Simulation summary

1. WSe2 in P-6m2: r²SCAN and r²SCAN+rVV10 static dielectric constant 11.7; vs measured: WSe2 (P63/mmc): static permittivity 16 (in the basal plane)
2. SrBiO3 in P21/c, holes: r²SCAN with spin–orbit coupling (remark: The undoped crystal's own electrons and holes change the coefficient by 10 μV/K or more up to 10¹⁸ per cm³ at 600 K and up to 10¹⁹ at 900 K, and the second set's often at heavier doping and lower temperature too. Those values, of which some even have their sign reversed, hang on the gap, and on giving electrons and holes the same relaxation time. r2SCAN usually makes a gap too narrow. HSE06 gives these bands a gap of 1.06 eV) Seebeck coefficient at 900 K (doping 1e+18 per cm³) -80 μV/K, Seebeck coefficient at 900 K (doping 1e+19 per cm³) 326 μV/K, Seebeck coefficient at 900 K (doping 1e+20 per cm³) 347 μV/K, Seebeck coefficient at 900 K (doping 1e+21 per cm³) 153 μV/K
3. Ca3ZnMnO6 in R-3c: r²SCAN+U and HSE06 highest polar longitudinal frequency 691 cm-1
4. cubic TiP₂O₇ in Pa3̄, cubic: r2SCAN meta-GGA (remark: without LO-TO splitting) highest zone-center phonon frequency 1295 cm-1
5. KFe₂S₃ in Cmcm, orthorhombic: r2SCAN meta-GGA rms displacement at 298 K (S, a) 0.145 Å, rms displacement at 298 K (S, b) 0.170 Å, rms displacement at 298 K (S, c) 0.122 Å
6. Sr₂SnS₄ in Ama2, orthorhombic: r²SCAN+rVV10 and r²SCAN elastic constant (C11) 62.0 GPa, elastic constant (C12) 24.2 GPa, elastic constant (C13) 31.9 GPa, elastic constant (C22) 51.7 GPa, elastic constant (C23) 17.3 GPa, elastic constant (C33) 89.3 GPa
7. NH₄AgMoS₄ in I4̄, tetragonal: r²SCAN with spin–orbit coupling (remark: The undoped crystal's own electrons and holes change the coefficient by 10 μV/K or more up to 10¹⁸ per cm³ at 900 K, and the second set's often at heavier doping and lower temperature too. Those values hang on the gap, and on giving electrons and holes the same relaxation time. r2SCAN usually makes a gap too narrow. HSE06 gives these bands a gap of 2.02 eV) undoped Seebeck coefficient (a, 900 K) -480 μV/K, undoped Seebeck coefficient (c, 900 K) 610 μV/K
8. Ba₄La₂RuSbO₁₂ in C2/m, monoclinic: r²SCAN and HSE06 strongest infrared line 545 cm-1, strongest infrared line's intensity 3069 km/mol, total infrared intensity 21798 km/mol, highest polar longitudinal frequency 714 cm-1
9. sarcopside Fe3(PO4)2 in P21/c, at 300 K: r²SCAN+U lattice thermal conductivity 4.6 W/(m K), isotopically pure lattice thermal conductivity 4.6 W/(m K), lattice thermal conductivity in 100 nm grains 3.4 W/(m K), lattice thermal diffusivity 1.9 mm²/s, isochoric heat capacity 2.43 MJ/(m³ K), heat capacity weighted anharmonic linewidth percent of frequency 2.3
10. Hg4CdTeSe4 in I-4m2: r²SCAN with spin–orbit coupling (remark: The undoped crystal's own electrons and holes change the coefficient by 10 μV/K or more up to 10¹⁹ per cm³ at 300 K, up to 10²⁰ at 600 K and up to 10²⁰ at 900 K, and the second set's often at heavier doping and lower temperature too. Those values, of which some even have their sign reversed, hang on the gap, and on giving electrons and holes the same relaxation time. r2SCAN can close a real gap) undoped Seebeck coefficient (300 K) -70 μV/K, undoped Seebeck coefficient (600 K) -68 μV/K, undoped Seebeck coefficient (900 K) -63 μV/K
11. MgAu₂Ga in P6₃/mmc, hexagonal: PBEsol with spin–orbit coupling resistivity at 300 K (a) 7.2 μΩ cm, resistivity at 300 K (c) 20 μΩ cm
12. SrCaZnP₂ in Cmc2₁, orthorhombic, free holes: r²SCAN with spin–orbit coupling (remark: The undoped crystal's own electrons and holes change the coefficient by 10 μV/K or more up to 10¹⁸ per cm³ at 600 K and up to 10¹⁹ at 900 K, and the second set's often at heavier doping and lower temperature too. Those values hang on the gap, and on giving electrons and holes the same relaxation time. r2SCAN usually makes a gap too narrow. HSE06 gives these bands a gap of 0.99 eV) highest power factor over relaxation time (300 K) 4.4 ×10¹⁰ W/(m K² s), highest power factor over relaxation time (600 K) 12 ×10¹⁰ W/(m K² s), highest power factor over relaxation time (900 K) 21 ×10¹⁰ W/(m K² s)